DFT results

r2SCAN run on wz-AlN:Li,Hf with 8.33% Li and 16.7% Hf as percentages of all cation sites, σ = 0, single SQS configuration, Al36Hf8Li4N48 (remark: the same calculation in r2SCAN+rVV10 missed its lab check) finished: electromechanical coupling factor kt² = 17.6 %